Calculated properties

Crystal; Symmetry; Case; Functional; Remark; Result
clean (110) surface of tungsten; -; "reaction [C5H4N]* + Hf(MeCp)2Me(OMe) → Me* + [C5H4N]Hf(MeCp)2(OMe)* (Hf(MeCp)2Me(OMe) = methoxo(methyl)bis(methylcyclopentadienyl)hafnium) at a full inhibitor layer of pyridine (bound by pyridine → C5H4N* + ½ H2; 4.7 per nm²), less one molecule per cell,, 1.48 nm² periodic slab model"; rev-vdW-DF2//r2SCAN+rVV10; "not checked against measurements; the top may be a constrained point on the way into the layer"; saddle-point energy relative to the isolated reactants 0.28 eV
a Si dangling bond (backed by three N) near the interface of Si3N4 on the polar faces of GaN; -; 1.0 Å into the amorphous Si3N4 from interface 2, the N face, (000-1), of GaN against Si3N4, Fermi level at the VBM of GaN, against H2 molecules; HISS; "one site in one model; not checked against measurements"; "defect formation energy from the H-passivated site, charge state +1 -1.59 eV; defect formation energy from the H-passivated site, charge state 0 1.78 eV; defect formation energy from the H-passivated site, charge state -1 5.56 eV"
polar orthorhombic (Pca21) Hf0.5Zr0.5O2 with In on 18.8% of the cation sites and compensating vacancies on 4.69% of the O sites; -; stress-free, one quasi-random Hf13Zr13In6O61 cell; r2SCAN+rVV10; "the polar phase is strongly distorted; a more distorted form of the stress-free polar phase is lower"; "average volume per cation 33.68 Å³; d_polar, anion average, referenced to fluorite sites 0.227 Å"
V_O near the SiO2/4H-SiC(11-20) interface; -; 0.0 Å into the amorphous SiO2 from interface 1, total charge 0, reaction: Si-Si + H2O → Si-OH + H-Si; r2SCAN; "one path at one site in one model; an end point may not be fully relaxed; may include a change elsewhere in the stack; only H's modes are counted; not checked against measurements"; "ΔE_ZPE‡ (forward, H) -0.181 eV; change in forward barrier height due to zero-point energy, deuterated -0.128 eV; change in reverse barrier height due to zero-point energy, H case -0.105 eV; ΔZPE of the reverse barrier with deuterium -0.074 eV; zero-point energy contribution to ΔE of reaction, with hydrogen -0.076 eV; ZPE correction to the reaction energy (D) -0.054 eV"
4H-CSi; -; point defect N_i; r2SCAN with HSE06 band edges; "a lower state may be missing; a charge may not be stable; the host's gap may be too narrow"; "ε(+/2+) − E_v 0.29 eV; E_c − ε(+/2+) 2.85 eV"
amorphous Ga-Zn mixed oxide with a molar Ga-to-Zn ratio of 1:5; -; "Ga atom (bonded to 4 O; 2.92 Å from the defect) at interstitial H (charge -1; as H on metal; nearest metals Zn at 1.6 Å, Zn at 1.8 Å, Zn at 2.6 Å, Ga at 2.9 Å and Zn at 3.2 Å)"; LAK on r2SCAN geometries; "such values missed their lab check; a learned potential made the glass; usually not the lowest form at this charge"; gallium-71 quadrupolar coupling C_Q -17.2 MHz
isolated Kr⁰–Te⁰ atom pair; -; energies in the center-of-mass system, classical scattering by the repulsive branch of the lowest state identified; scalar-relativistic Hartree-Fock; not checked against measurements; "elastic momentum-transfer cross section Q_m at 100 eV 5.54 Å²; elastic momentum-transfer cross section Q_m at 300 eV 3.37 Å²; elastic momentum-transfer cross section Q_m at 1000 eV 1.84 Å²; elastic momentum-transfer cross section Q_m at 3000 eV 0.957 Å²"
C on O's site in a stack of amorphous Al2O3 between Mo(110) electrodes; -; in the interfacial atomic layer of the electrode at interface 1, 1 Al and 3 Mo nearest neighbours, areal density 8.9×10¹³ cm⁻²; r2SCAN; "one site in one model; the defect moves or rebonds away from this site"; "shortest bond length of the C atom, to Mo 1.94 Å; Q_Bader(C) -1.45 e"
gaseous WF6(PMe3); -; name: hexafluoro(trimethylphosphine)tungsten; ωB97M-V without VV10//ωB97X-D3(BJ); -; total dipole moment 7.49 D
gaseous Sr(allyl); -; name: (allyl)strontium; ωB97M-V//ωB97X-D3(BJ); -; "Sr 5s weight in the hole orbital created by vertical ionization 89 %; proportion of the orbital losing an electron on vertical ionization that is not described by the free atoms' occupied shells 7 %; root-mean-square (RMS) radius of the orbital from which the electron is removed in vertical ionization 2.5 Å"
amorphous HfO2 with 7.5 HCl nm⁻² adsorbed on the clean surface; -; removal of one surface atom as H2O(g), in-plane supercell area: 1.20 nm2; HSE06//r2SCAN+rVV10; "not checked against measurements; a rebuilt layer, which a real surface needn't reach; an upper bound; one patch of a glass that a learned potential made"; removal energy at the easiest site found, with any ligands taken from the surface 0.39 eV
Al segregated to the coincidence interface between Cu(111) and C-terminated 3C-SiC(-1-1-1); -; 1 solute per 0.72 nm², 13:9 surface unit cell match, twist angle 13.9°, SiC strain -1.4% and -1.4%; PBEsol; "not checked against measurements; an idealized interface, with no sites tried inside the SiC"; E_seg at the most favorable segregation site, relative to a substitutional site in bulk Cu (negative if bound) -0.33 eV
α-quartz O2Si; #154; point defect Ir_Si, total spin moment of 1 μB in the -2 charge state and 2 μB in the -3 charge state, with a metastable structure in the -2 charge state; HSE06; "the spin is unsure; an unsure charge correction"; "mass-weighted atomic displacement between the relaxed -2 and -3 charge states 4.41 amu^½ Å; maximum ionic displacement between the -2 and -3 charge states 0.39 Å"
CHCHCHCHC* on Ru(10-11); -; -; RPBE//rev-vdW-DF2; the same calculation in rev-vdW-DF2 missed its lab check; formation energy with CH4(g) and H2(g) as reference states 5.18 eV
Al-substituted perovskite SrTiO3 (1 Al_Ti + 1 H_i per 8 f.u.); -; lowest-energy configuration found, zero stress, space group P1, pseudocubic axes with a ≤ b ≤ c; LDA; not checked against measurements; "lattice parameter a 3.827 Å; b-axis lattice constant 3.854 Å; c lattice parameter 3.872 Å; cell volume per formula unit 57.10 Å³; average inter-octahedral bond angle at the shared anions 170.7 degrees; max(abs(α − 90°), abs(β − 90°), abs(γ − 90°)) 0.2 degrees"
SiH3SiH adsorbed on Si-terminated TiSi2(111) (Strukturbericht C54); -; -; r2SCAN+rVV10//rev-vdW-DF2; the same calculation in rev-vdW-DF2 missed its lab check; formation energy with SiH4(g) and H2(g) as reference states -0.45 eV